Computed values

[GGA-PBEsol] tau-boride Al₃Co₂₀B₆, nitrogen atom occupying a boron lattice site, on 1 of 6 sublattice sites: density of states N(E) averaged over approximately EF ± 0.4 eV = 1.081 states/eV per atom, spin polarisation in the vicinity of the Fermi level = -39.31 %, net μ_spin per cell = 16.48 μ_B, largest local magnetic moment (spin contribution) = 1.194 μ_B
[r²SCAN] D022 Al₃V, zirconium atom occupying an aluminum lattice site (site 1 of 2), on 1 of 27 sublattice sites: energy of substitution = 0.72 eV
[SOGGA] TaSnPtS6 in Cm, sheet, 1 layer (remark: doubtful): work function φ = 5.20 eV
[r²SCAN] Hf₄O₂N₃ in Cm, #8: density = 11.96 g/cc, average nearest-neighbor distance = 2.159 angstrom, a = 9.965 angstrom, lattice constant b = 4.403 angstrom, length of lattice vector c = 7.039 angstrom, cell angle beta (conventional cell) = 134.9 °
[AM05] Au₃Ag₃O₄ in R3̄m, #166: cell volume per atom = 15.8 Å^3/atom
[SevenNet-l3i5 (machine-learned potential)] Nb₁₂Se₃S in Fm3̄, #202: bulk modulus B0 = 192 GPa
[DFT-LDA] K2CaBr4 in C2/m: wavenumber of the lowest-lying optical phonon at the Brillouin zone centre (negative if imaginary) = 50.77 cm⁻¹
[WC] Ca2CdAsSb in Cmc21, (100) surface, 8.8 Å film: CBM depth below vacuum = 2.71 eV